Relaxed structures from a DFT study of N on O's site in In2O3 (Ia-3)

They can include metastable forms, forms that only their symmetry keeps from distorting, and reference structures, such as a clean host or a free molecule. Many lattices were held, and may come from another functional. Learned potentials proposed many of the starting structures, and made any amorphous part.

A supercell with the defect (32 In, 1 N and 47 O atoms, charge +3, net moment 2 μB), relaxed in r2SCAN:
80
Lattice="0 10.157 0 0 0 -10.157 -10.157 0 0" pbc="T T T"
In -0.038 0.114 -10.038
In -10.124 4.95 -10.023
In -2.692 7.393 -9.996
In -7.482 7.847 -10.01
O -6.53 1.326 -9.202
O -3.628 3.752 -9.201
O -8.723 6.365 -9.143
O -1.442 8.866 -9.14
O -1.017 1.499 -8.799
O -9.135 3.571 -8.792
O -1.359 6.079 -8.835
O -4.16 6.487 -8.774
O -6.006 8.744 -8.781
O -8.805 9.155 -8.829
O -3.759 0.976 -8.742
O -6.401 4.102 -8.741
In -5.079 2.539 -7.969
In -0.002 7.615 -7.933
In -7.272 0.001 -7.621
In -2.235 0.038 -7.587
In -7.922 5.041 -7.585
In -2.885 5.077 -7.619
In -0.001 2.538 -7.252
In -5.08 7.619 -7.226
O -8.82 0.95 -6.529
O -1.336 4.131 -6.527
O -6.413 6.047 -6.5
O -3.742 9.188 -6.5
O -6.045 1.423 -6.438
O -4.112 3.657 -6.437
O -9.199 6.513 -6.376
O -0.958 8.722 -6.376
O -1.428 1.353 -6.056
O -8.73 3.728 -6.052
O -3.641 6.409 -6.033
O -6.512 8.828 -6.036
In -5.061 0.018 -5.098
In -0.003 0.065 -5.099
In -7.586 2.209 -5.121
In -2.57 2.872 -5.12
In -10.154 5.018 -5.094
In -5.096 5.062 -5.098
In -7.562 7.264 -5.086
In -2.591 7.972 -5.083
O -3.635 1.337 -4.118
O -6.524 3.746 -4.116
O -1.492 6.372 -4.024
O -8.652 8.878 -4.049
O -9.162 1.457 -3.759
O -0.997 3.627 -3.756
O -6.369 0.993 -3.681
O -3.789 4.09 -3.679
O -8.82 6.027 -3.67
O -6.042 6.491 -3.722
O -4.113 8.747 -3.721
O -1.336 9.217 -3.674
In -10.148 7.629 -3.333
In -5.079 2.541 -2.9
In -7.874 0.113 -2.594
In -2.285 4.968 -2.59
In -2.895 0.023 -2.539
In -7.264 5.061 -2.536
In 0 2.541 -2.217
In -5.078 7.619 -2.207
O -1.339 0.99 -1.406
O -8.822 4.093 -1.401
O -3.549 6.121 -1.381
O -6.606 9.118 -1.388
O -4.123 1.431 -1.35
O -6.036 3.649 -1.349
O -0.453 7.131 -1.08
N -9.748 8.065 -1.104
O -8.751 1.239 -0.989
O -1.407 3.841 -0.987
O -6.422 6.391 -0.96
O -3.735 8.847 -0.96
In -5.122 0.035 -0.008
In -2.571 2.214 -0.011
In -7.587 2.863 -0.012
In -5.039 5.044 -0.006

A supercell with the defect (32 In, 1 N and 47 O atoms, charge +3, net moment 2 μB), relaxed in HSE06:
80
Lattice="0 10.157 0 0 0 -10.157 -10.157 0 0" pbc="T T T"
In -0.042 0.123 -10.031
In -10.119 4.942 -10.016
In -2.702 7.393 -9.99
In -7.474 7.847 -10.005
O -6.53 1.324 -9.195
O -3.628 3.754 -9.194
O -8.717 6.365 -9.142
O -1.449 8.867 -9.14
O -1.022 1.501 -8.798
O -9.13 3.571 -8.791
O -1.354 6.081 -8.838
O -4.158 6.484 -8.768
O -6.009 8.746 -8.776
O -8.81 9.152 -8.835
O -3.759 0.986 -8.739
O -6.399 4.091 -8.738
In -5.078 2.539 -7.961
In -0.003 7.616 -7.936
In -7.276 0.001 -7.619
In -2.239 0.036 -7.588
In -7.917 5.043 -7.586
In -2.882 5.075 -7.616
In 0 2.539 -7.253
In -5.08 7.619 -7.224
O -8.822 0.958 -6.53
O -1.333 4.124 -6.527
O -6.411 6.049 -6.496
O -3.744 9.186 -6.497
O -6.053 1.422 -6.434
O -4.104 3.657 -6.432
O -9.193 6.515 -6.38
O -0.962 8.72 -6.38
O -1.43 1.351 -6.065
O -8.728 3.731 -6.061
O -3.642 6.41 -6.036
O -6.51 8.827 -6.041
In -5.061 0.019 -5.097
In -0.005 0.07 -5.105
In -7.586 2.216 -5.119
In -2.569 2.866 -5.118
In -10.151 5.015 -5.099
In -5.095 5.061 -5.095
In -7.559 7.264 -5.089
In -2.593 7.974 -5.086
O -3.635 1.335 -4.109
O -6.522 3.747 -4.108
O -1.49 6.372 -4.026
O -8.654 8.88 -4.049
O -9.157 1.459 -3.761
O -1.001 3.626 -3.759
O -6.367 1 -3.683
O -3.789 4.082 -3.68
O -8.82 6.03 -3.68
O -6.048 6.49 -3.719
O -4.107 8.749 -3.718
O -1.336 9.215 -3.685
In -10.149 7.629 -3.356
In -5.079 2.54 -2.894
In -7.869 0.116 -2.598
In -2.289 4.967 -2.595
In -2.893 0.022 -2.536
In -7.266 5.06 -2.534
In 0 2.541 -2.219
In -5.079 7.619 -2.207
O -1.34 0.998 -1.401
O -8.819 4.084 -1.395
O -3.545 6.118 -1.375
O -6.613 9.12 -1.381
O -4.118 1.43 -1.346
O -6.041 3.649 -1.346
O -0.452 7.136 -1.093
N -9.762 8.058 -1.12
O -8.757 1.234 -0.997
O -1.4 3.846 -0.995
O -6.413 6.393 -0.962
O -3.745 8.844 -0.961
In -5.12 0.036 -0.001
In -2.572 2.219 -0.009
In -7.585 2.858 -0.01
In -5.041 5.041 -0.001

A supercell with the defect (32 In, 1 N and 47 O atoms, charge +3, net moment 2 μB), relaxed in PBEsol:
80
Lattice="0 10.157 0 0 0 -10.157 -10.157 0 0" pbc="T T T"
In -0.043 0.1 -10.053
In -10.124 4.946 -10.016
In -2.699 7.388 -9.99
In -7.497 7.851 -10.023
O -6.529 1.325 -9.2
O -3.631 3.749 -9.197
O -8.725 6.363 -9.137
O -1.446 8.86 -9.137
O -1.014 1.49 -8.804
O -9.131 3.569 -8.789
O -1.362 6.075 -8.828
O -4.165 6.479 -8.77
O -6.014 8.74 -8.787
O -8.812 9.152 -8.83
O -3.757 0.977 -8.746
O -6.403 4.096 -8.744
In -5.078 2.538 -7.97
In -0.004 7.612 -7.934
In -2.232 0.037 -7.59
In -7.921 5.042 -7.584
In -2.886 5.074 -7.615
In -7.273 10.155 -7.624
In -0.002 2.538 -7.252
In -5.08 7.62 -7.226
O -8.817 0.956 -6.532
O -1.335 4.129 -6.521
O -6.411 6.047 -6.499
O -3.741 9.186 -6.5
O -6.047 1.419 -6.442
O -4.11 3.658 -6.435
O -9.194 6.512 -6.378
O -0.96 8.725 -6.381
O -1.427 1.354 -6.061
O -8.733 3.731 -6.053
O -3.639 6.411 -6.032
O -6.508 8.827 -6.043
In -5.058 0.018 -5.101
In 0.001 0.067 -5.106
In -7.585 2.212 -5.124
In -2.566 2.874 -5.117
In -10.153 5.028 -5.09
In -5.094 5.063 -5.097
In -7.562 7.263 -5.089
In -2.584 7.975 -5.082
O -3.636 1.34 -4.116
O -6.521 3.747 -4.113
O -8.641 8.891 -4.064
O -1.482 6.385 -4.011
O -9.159 1.461 -3.761
O -0.997 3.634 -3.754
O -6.367 0.999 -3.691
O -3.785 4.09 -3.682
O -8.816 6.035 -3.671
O -6.044 6.489 -3.722
O -4.109 8.75 -3.722
O -1.336 9.226 -3.681
In -10.135 7.648 -3.319
In -5.078 2.542 -2.901
In -7.871 0.119 -2.597
In -2.282 4.974 -2.588
In -2.897 0.024 -2.541
In -7.264 5.062 -2.535
In -10.156 2.543 -2.216
In -5.078 7.619 -2.208
O -1.341 0.994 -1.408
O -4.122 1.428 -1.351
O -6.039 3.65 -1.35
O -8.821 4.092 -1.396
O -3.554 6.118 -1.375
O -6.603 9.121 -1.389
N -9.746 8.067 -1.123
O -8.755 1.24 -0.994
O -1.404 3.839 -0.988
O -6.422 6.393 -0.965
O -0.447 7.137 -1.014
O -3.735 8.844 -0.964
In -5.122 0.032 -0.009
In -2.57 2.212 -0.01
In -7.588 2.86 -0.013
In -5.043 5.042 -0.006

A supercell with the defect (32 In, 1 N and 47 O atoms, charge +3, net moment 2 μB), relaxed in RPBE:
80
Lattice="0 10.157 0 0 0 -10.157 -10.157 0 0" pbc="T T T"
In -0.037 0.104 -10.048
In -10.129 4.947 -10.02
In -2.695 7.393 -9.993
In -7.495 7.847 -10.021
O -6.542 1.321 -9.204
O -3.617 3.754 -9.203
O -8.72 6.357 -9.142
O -1.449 8.87 -9.139
O -1.012 1.505 -8.806
O -9.134 3.558 -8.795
O -1.36 6.077 -8.825
O -4.173 6.487 -8.777
O -6.002 8.734 -8.792
O -8.81 9.154 -8.818
O -3.763 0.971 -8.741
O -6.396 4.104 -8.74
In -5.079 2.538 -7.976
In -0.004 7.613 -7.932
In -2.232 0.041 -7.588
In -7.924 5.037 -7.585
In -2.888 5.077 -7.618
In -7.271 10.153 -7.623
In -0.001 2.538 -7.247
In -5.081 7.619 -7.224
O -8.824 0.945 -6.54
O -1.329 4.138 -6.535
O -6.409 6.043 -6.51
O -3.745 9.189 -6.511
O -6.042 1.427 -6.437
O -4.117 3.649 -6.433
O -9.201 6.521 -6.369
O -0.955 8.714 -6.37
O -1.436 1.35 -6.051
O -8.724 3.733 -6.045
O -3.629 6.403 -6.029
O -6.521 8.831 -6.036
In -5.059 0.017 -5.101
In 0 0.062 -5.099
In -7.586 2.203 -5.122
In -2.569 2.88 -5.117
In -10.156 5.027 -5.088
In -5.097 5.063 -5.099
In -7.565 7.26 -5.086
In -2.585 7.975 -5.081
O -3.625 1.335 -4.121
O -6.533 3.749 -4.118
O -8.636 8.885 -4.061
O -1.497 6.379 -4.02
O -9.164 1.467 -3.762
O -0.995 3.622 -3.758
O -6.364 0.985 -3.675
O -3.792 4.1 -3.669
O -8.826 6.023 -3.652
O -6.04 6.497 -3.728
O -4.115 8.74 -3.727
O -1.328 9.229 -3.658
In -10.141 7.639 -3.315
In -5.079 2.541 -2.906
In -7.881 0.109 -2.59
In -2.276 4.977 -2.584
In -2.897 0.024 -2.539
In -7.264 5.059 -2.535
In 0.001 2.542 -2.214
In -5.078 7.618 -2.207
O -1.331 0.985 -1.417
O -8.832 4.1 -1.407
O -3.554 6.125 -1.384
O -6.599 9.116 -1.396
O -4.126 1.44 -1.348
O -6.035 3.638 -1.348
O -0.444 7.149 -1.051
N -9.726 8.084 -1.106
O -8.742 1.237 -0.985
O -1.418 3.843 -0.982
O -6.433 6.384 -0.964
O -3.722 8.853 -0.964
In -5.128 0.035 -0.016
In -2.569 2.209 -0.014
In -7.588 2.864 -0.016
In -5.035 5.04 -0.015
